DFT results

| crystal | symmetry | case | theory | DOS near E$_{F}$ (about ±0.4 eV) [states/eV per atom] |
|---|---|---|---|---|
| La$_{2}$RuPd | #225 | neutral vacancy on the Ru sublattice, cell size N$_{atoms}$ = 32 | WC | 0.608 |